Computed values

The Mn$_{Mo}$ defect in 2H-molybdenum disulphide was studied in r2SCAN+rVV10 with HSE06 band edges, where its transition level ε(1+/0) measured from the VBM equals 0.23 eV, its donor ionization energy (1+/0) equals 1.25 eV, its acceptor ionization energy (0/1-) equals 0.83 eV, its transition level ε(0/1-) measured down from the CBM equals 0.65 eV, its transition level ε(1-/2-) measured from the VBM equals 1.40 eV and its transition level ε(1-/2-) measured down from the CBM equals 0.07 eV.
The V$_{N}$ defect in Mo$_{2}$N$_{7}$Sr$_{5}$ [P-1, #2] (site 2i at 0.47 0.35 0.42) was studied in HSE06 (remark: further charges may be stable), where its transition level ε(1+/0) measured from the VBM equals 1.73 eV and its donor ionization energy (1+/0) equals 0.36 eV.
Within r2SCAN+rVV10 with HSE06 band edges, the Si$_{P}$ defect in Ba$_{2}$GeP$_{2}$ [P2$_{1}$/c, #14] (site 4e at 0.24 0.1 0.67) is found to have a transition level ε(1+/0) measured from the VBM of 0.11 eV, a donor ionization energy (1+/0) of 0.83 eV, an acceptor ionization energy (0/1-) of 0.49 eV and a transition level ε(0/1-) measured down from the CBM of 0.45 eV.
Interstitial H in Cu2TiTe3 [C2/m] was studied in r2SCAN with HSE06 band edges, where its transition level ε(1+/1-) measured from the VBM equals 0.13 eV and its transition level ε(1+/1-) measured down from the CBM equals 0.27 eV.
V on In's site in Sr3In2P4 [Pnnm] was studied in r2SCAN+rVV10 with HSE06 band edges, where its transition level ε(2+/1+) measured from the VBM equals 0.17 eV, its transition level ε(2+/1+) measured down from the CBM equals 1.16 eV, its transition level ε(1+/0) measured from the VBM equals 0.60 eV, its donor ionization energy (1+/0) equals 0.73 eV, its acceptor ionization energy (0/1-) equals 1.32 eV and its transition level ε(0/1-) measured down from the CBM equals 0.01 eV.
Within r2SCAN with HSE06 band edges, the H$_{i}$ defect in luzonite-type In$_{0.25}$Ga$_{0.75}$P [P-43m, #215] is found to have a transition level ε(1+/1-) measured from the VBM of 1.30 eV and a transition level ε(1+/1-) measured down from the CBM of 0.74 eV.
The Mg$_{Al}$ defect in Al$_{2}$As$_{3}$In [Cc, #9] (site 4a at 0.0 0.25 0.5) was studied in r2SCAN+rVV10 with HSE06 band edges, where its acceptor ionization energy (0/1-) equals 0.04 eV and its transition level ε(0/1-) measured down from the CBM equals 1.99 eV.
Within r2SCAN with HSE06 band edges, N on O's site in alpha-SrSiO3 [C2/c] (site 8f at 0.11 0.31 0.75) (remark: further charges may be stable) is found to have an acceptor ionization energy (0/1-) of 2.47 eV and a transition level ε(0/1-) measured down from the CBM of 3.95 eV.
The I$_{Te}$ defect in AsSiTe$_{3}$ [R-3, #148] was studied in DD-RSH-CAM (remark: further charges may be stable), where its transition level ε(1+/1-) measured from the VBM equals 0.90 eV and its transition level ε(1+/1-) measured down from the CBM equals 0.05 eV.
The Ni$_{i}$ defect in Ca$_{4}$NiO$_{6}$ [R-3c, #167] was studied in HSE06 (remark: further charges may be stable), where its transition level ε(2+/1+) measured from the VBM equals 1.12 eV, its transition level ε(2+/1+) measured down from the CBM equals 1.92 eV, its transition level ε(1+/0) measured from the VBM equals 1.92 eV and its donor ionization energy (1+/0) equals 1.12 eV.
O vacancy in Lu2Si2O7 [C2/m] (site 2c at 0 0 0.5) was studied in r2SCAN with HSE06 band edges (remark: further charges may be stable), where its transition level ε(2+/0) measured from the VBM equals 3.87 eV and its transition level ε(2+/0) measured down from the CBM equals 2.67 eV.
Within r2SCAN with HSE06 band edges, the Ni$_{V}$ defect in Bi$_{4}$O$_{11}$V$_{2}$ [P-1, #2] is found to have a transition level ε(2-/3-) measured from the VBM of 1.85 eV and a transition level ε(2-/3-) measured down from the CBM of 1.45 eV.